Computed values

- Ru(0001) surface with a 1/4 ML p(2×2) oxygen adlayer in hcp hollow sites, S atom (bonded to 2 H, and to Ru of the surface) of intact adsorbed H2S, coverage 0.99 per nm²: r²SCAN ΔSCF on r²SCAN+rVV10 geometries (remark: not checked against measurements) S 2p3/2 BE shift from S with 2 bonded H neighbors in H$_{2}$S vapor (WF of the adsorbate-free surface added) -1.23 eV, initial-state S 2p3/2 CLS vs S bonded to 2 H in H$_{2}$S(g), after adding Φ of the adsorbate-free surface 2.11 eV, screening contribution to the S 2p3/2 binding energy shift with respect to S bound to 2 H in gaseous H$_{2}$S, with the work function of the adsorbate-free surface added -3.34 eV
- clean (110)-oriented RuAl surface, S atom (in F3S; bonded to 3 F, and to Ru of the surface) of reacted SF6 (split into F3S (on Ru), 2 × F (on Al and Ru) and F (on Al)), coverage 1.00 per nm²: r²SCAN ΔSCF on r²SCAN+rVV10 geometries (remark: not checked against measurements; other products may be lower) S 2p3/2 BE shift from S with 6 bonded F neighbors in SF$_{6}$ vapor (WF of the adsorbate-free surface added) -8.28 eV, initial-state S 2p3/2 CLS vs S bonded to 6 F in SF$_{6}$(g), after adding Φ of the adsorbate-free surface -4.04 eV, screening contribution to the S 2p3/2 binding energy shift with respect to S bound to 6 F in gaseous SF$_{6}$, with the work function of the adsorbate-free surface added -4.24 eV
- bare Mo(110), S atom (bonded to 2 C, and to Mo of the surface) of intact adsorbed thiophene, coverage 0.89 per nm²: r²SCAN ΔSCF on r²SCAN+rVV10 geometries (remark: not checked against measurements; at best metastable, as a reacted form is lower) core-level S 2p3/2 binding-energy shift (relative to S bonded to 2 C in gaseous thiophene, after adding the adsorbate-free surface's work function) -2.03 eV, initial-state part of the S 2p3/2 shift (relative to S bonded to 2 C in gaseous thiophene, after adding the adsorbate-free surface's work function) 1.17 eV, final-state (screening) part of the S 2p3/2 shift (relative to S bonded to 2 C in gaseous thiophene, after adding the adsorbate-free surface's work function) -3.20 eV
- OH-terminated amorphous SiO$_{2}$ (4.1 OH nm⁻²), S atom (in CH3O3S; bonded to 3 O and C) of the adsorbed product of the step OH* + MeSO3H → O3SMe* + H2O, coverage 0.69 per nm²: r²SCAN ΔSCF on r²SCAN+rVV10 geometries (remark: not checked against measurements; one small patch, and a learned potential made the glass; the surface is metastable, as it has a lower form; the product may have lower forms) S 2p3/2 CLS (ref.: S bonded to 3 O and C in MeSO3H gas) 0.05 eV, initial-state part of the S 2p3/2 shift (relative to S bonded to 3 O and C in gaseous MeSO3H) 0.99 eV, final-state (screening) part of the S 2p3/2 shift (relative to S bonded to 3 O and C in gaseous MeSO3H) -0.94 eV
- clean C54-TiSi$_{2}$(001), S atom (bonded to H and C, and to Ti of the surface) of intact adsorbed EtSH, coverage 0.64 per nm²: PBEsol ΔSCF on r²SCAN+rVV10 geometries (remark: not checked against measurements; the thin slab distorts; the surface is metastable, as it has a lower form) core-level S 2p3/2 binding-energy shift (relative to S bonded to H and C in gaseous EtSH, after adding the adsorbate-free surface's work function) -1.50 eV
- adsorbate-free β-Si$_{3}$N$_{4}$(0001), S atom (bonded to 2 H, and to Si of the surface) of intact adsorbed H2S, coverage 0.67 per nm²: PBEsol ΔSCF on r²SCAN+rVV10 geometries (remark: not checked against measurements; the surface is metastable, as it has a lower form; at best metastable, as a reacted form is lower) S 2p3/2 chemical shift referenced to the sulfur atom bonded to 2 H in the free H$_{2}$S molecule 0.60 eV
- bare Cu(111), S atom (bonded to 3 Cu of the surface) of adsorbed atomic S, coverage 1.14 per nm²: r²SCAN ΔSCF on r²SCAN+rVV10 geometries (remark: not checked against measurements) S 2p3/2 BE shift from S with 2 bonded H neighbors in H$_{2}$S vapor (WF of the adsorbate-free surface added) -4.70 eV, initial-state S 2p3/2 CLS vs S bonded to 2 H in H$_{2}$S(g), after adding Φ of the adsorbate-free surface 0.05 eV, screening contribution to the S 2p3/2 binding energy shift with respect to S bound to 2 H in gaseous H$_{2}$S, with the work function of the adsorbate-free surface added -4.75 eV
- HfO$_{2}$(-111) (monoclinic, hydroxylated, 2.3 terminal OH nm⁻² + 2.3 bridging OH nm⁻²), S atom (bonded to H and C, and to Hf of the surface; donating an H bond to O) of intact adsorbed BuSH, coverage 0.76 per nm²: PBEsol ΔSCF on r²SCAN+rVV10 geometries (remark: not checked against measurements) core-level S 2p3/2 binding-energy shift (relative to S bonded to H and C in gaseous BuSH) -0.87 eV
- bare (100)-oriented silicon surface with asymmetric dimers in a primitive (2×2) pattern, S atom (in FS; bonded to F, and to Si of the surface) of reacted SF4 (split into FS (on Si) and 3 × F (on Si)), coverage 0.85 per nm²: r²SCAN ΔSCF on r²SCAN+rVV10 geometries (remark: not checked against measurements; other products may be lower; less sure, as electrons probably drifted into a level that the hole pulls down) S 2p3/2 chemical shift referenced to the sulfur atom bonded to 4 F in the free SF$_{4}$ molecule -9.29 eV, screening contribution to the S 2p3/2 binding energy shift with respect to S bound to 4 F atoms in gaseous SF$_{4}$ -3.59 eV
- hydroxylated (-111) face of monoclinic-phase ZrO$_{2}$ bearing 4.5 bridging OH groups per square nanometer, S atom (in C4H9S; bonded to C, and to Zr of the surface; accepting an H bond from O) of reacted BuSH (split into C4H9S (on Zr) and H (on O)), coverage 0.75 per nm²: r²SCAN ΔSCF on r²SCAN+rVV10 geometries (remark: not checked against measurements; other products may be lower) core-level S 2p3/2 binding-energy shift (relative to S bonded to H and C in gaseous BuSH) -3.21 eV, initial-state part of the S 2p3/2 shift (relative to S bonded to H and C in gaseous BuSH) -1.20 eV, final-state (screening) part of the S 2p3/2 shift (relative to S bonded to H and C in gaseous BuSH) -2.01 eV
- bare Ta(110), S atom (in C2H5S; bonded to C, and to 4 Ta of the surface) of reacted EtSH (split into C2H5S (on Ta) and H (on Ta)), coverage 0.81 per nm²: RPBE ΔSCF on r²SCAN+rVV10 geometries (remark: not checked against measurements; other products may be lower) core-level S 2p3/2 binding-energy shift (relative to S bonded to H and C in gaseous EtSH, after adding the adsorbate-free surface's work function) -1.40 eV
- Rh(111) (clean surface), S atom (bonded to O and 2 Cl, and to Rh of the surface) of intact adsorbed SOCl2, coverage 1.01 per nm²: RPBE ΔSCF on r²SCAN+rVV10 geometries (remark: not checked against measurements; at best metastable, as a reacted form is lower) shift in sulfur 2p3/2 binding energy, after addition of the substrate's work function before adsorption, from that of sulfur bonded to O and 2 Cl in SOCl$_{2}$ vapour -3.90 eV
- Co(0001) (clean surface), S atom (in C4H9S; bonded to C, and to 3 Co of the surface) of reacted BuSH (split into C4H9S (on Co) and H (on Co)), coverage 1.19 per nm²: PBEsol ΔSCF on r²SCAN+rVV10 geometries (remark: not checked against measurements; other products may be lower) core-level S 2p3/2 binding-energy shift (relative to S bonded to H and C in gaseous BuSH, after adding the adsorbate-free surface's work function) -1.78 eV
- clean (110)-oriented NiAl surface, S atom (bonded to 2 H, and to Ni of the surface) of intact adsorbed H2S, coverage 1.08 per nm²: RPBE ΔSCF on r²SCAN+rVV10 geometries (remark: not checked against measurements) S 2p3/2 BE shift from S with 2 bonded H neighbors in H$_{2}$S vapor (WF of the adsorbate-free surface added) -1.63 eV
- bare W(110), S atom (bonded to H and C, and to 2 W of the surface) of intact adsorbed MeSH, coverage 0.88 per nm²: r²SCAN ΔSCF on r²SCAN+rVV10 geometries (remark: not checked against measurements; at best metastable, as a reacted form is lower) core-level S 2p3/2 binding-energy shift (relative to S bonded to H and C in gaseous MeSH, after adding the adsorbate-free surface's work function) -0.32 eV, initial-state part of the S 2p3/2 shift (relative to S bonded to H and C in gaseous MeSH, after adding the adsorbate-free surface's work function) 3.19 eV, final-state (screening) part of the S 2p3/2 shift (relative to S bonded to H and C in gaseous MeSH, after adding the adsorbate-free surface's work function) -3.51 eV
- Ir(111) (clean surface), S atom (bonded to 3 Ir of the surface) of reacted H2S (split into S (on Ir) and 2 × H (on Ir)), coverage 0.98 per nm²: r²SCAN ΔSCF on r²SCAN+rVV10 geometries (remark: not checked against measurements; other products may be lower) S 2p3/2 BE shift from S with 2 bonded H neighbors in H$_{2}$S vapor (WF of the adsorbate-free surface added) -2.55 eV, initial-state S 2p3/2 CLS vs S bonded to 2 H in H$_{2}$S(g), after adding Φ of the adsorbate-free surface 2.14 eV, screening contribution to the S 2p3/2 binding energy shift with respect to S bound to 2 H in gaseous H$_{2}$S, with the work function of the adsorbate-free surface added -4.69 eV